Simulation summary

compound  system  method  remark  ν_anh (Morse estimate) [1/cm]
hydroxylated monoclinic HfO2(001), with 7.6 bridging OH per nm²  band of the O-H stretch of weakly hydrogen-bonded OH bonded to two Hf (the higher in wavenumber of 2 such; one mode per cell) at the reacting site after the step O-H* + (O)2HfCl2* → (O)3HfCl* + HCl (earlier: HfCl4 binds at O-H and loses Cl as HCl, then the grafted group loses Cl as HCl to another O-H; one surface proton had also moved), 1.1 nm² cell  r2SCAN+rVV10  such values missed their lab check in r2SCAN+rVV10; the product may have lower forms; rough for a hydrogen-bonded group  3528
alpha-cristobalite SiO2 (101) surface carrying 4.9 × 10¹⁴ single silanols/cm²  band of the O-H stretch of hydrogen-bonded OH bonded to Si (one mode per cell) at the reacting site before the step O-HfCl3* + NH3 → O-HfCl2(NH2)* + HCl (earlier: HfCl4 binds at O-H and loses Cl as HCl), cell covering 1.6 square nanometres  r2SCAN+rVV10  such values missed their lab check in r2SCAN+rVV10; rough for a hydrogen-bonded group  3417
amorphous Si3N4 with surface NH2 (4.3 nm⁻²) and NH (4.3 nm⁻²)  band of the N-H stretch of hydrogen-bonded NH bonded to two Si (one mode per cell) at the reacting site before the step N-H* + Hf(NMe2)4 → N-Hf(NMe2)3* + HNMe2, cell covering 1.2 square nanometres  r2SCAN+rVV10  such values missed their lab check in r2SCAN+rVV10; one small patch, and a learned potential made the glass; rough for a hydrogen-bonded group  3259